First-principles data

Within r²SCAN, Al4Cu (P-6m2, no. 187) is found to have an atomic volume of 14.9 Å³/atom.

Within optB88-vdW, ordered Hf0.5Zr0.5Se0.5Te1.5 (Cm, no. 8) is found to have an atomic volume of 30.5 Å³/atom.

PtSnTe3S (P3m1) was studied in rev-vdW-DF2, where its atomic volume equals 26.9 Å³/atom.

Within PET-OMat-S (machine-learned potential), LuCaNaH6 (P-6, no. 174) (-1% equibiaxial strain in (0001)) is found to have an atomic volume of 10.7 Å³/atom.